Computed values

H-terminated Si(111) with one H per top-layer Si atom, etch step (*Si)3SiH + NH3(g) → (*Si)2SiH(NH2) + *SiH (NH3 breaking the Si-Si back bond), lateral cell area of 1.15 nm²
functional: transition-state theory on ωB97M-V//r²SCAN+rVV10 with a CCSD(T) cluster correction
remark: r2SCAN+rVV10 missed its lab check on barriers
log10 of the rate of crossing the barrier in s⁻¹ (from the gas at 1 Torr, per free site, 25 °C): -28.5
log10 of the rate of crossing the barrier in s⁻¹ (from the gas at 1 Torr, per free site, 250 °C): -15.2
log10 of the rate of crossing the barrier in s⁻¹ (from the gas at 1 Torr, per free site, 600 °C): -8.0
log10 of the rate constant of crossing the barrier in s⁻¹ (from the adsorbed state, 25 °C): -21.7

α-quartz SiO2(0001) surface with 9.7 F atoms/nm², etch step (*O)SiF3 + COF2(g) → *OCOF + SiF4(g) (COF2 breaking the last Si-O back bond; once the site has reacted with 1 HF), periodic slab with a lateral area of 1.44 nm²
functional: transition-state theory on rev-vdW-DF2//r²SCAN+rVV10
remark: r2SCAN+rVV10 missed its lab check on barriers
log10 of the rate of crossing the barrier in s⁻¹ (from the gas at 1 Torr, per free site, 25 °C): -42.1
log10 of the rate of crossing the barrier in s⁻¹ (from the gas at 1 Torr, per free site, 250 °C): -24.4
log10 of the rate of crossing the barrier in s⁻¹ (from the gas at 1 Torr, per free site, 600 °C): -14.9
log10 of the rate constant of crossing the barrier in s⁻¹ (from the adsorbed state, 25 °C): -34.2
log10 of the rate constant of crossing the barrier in s⁻¹ (from the adsorbed state, 250 °C): -15.5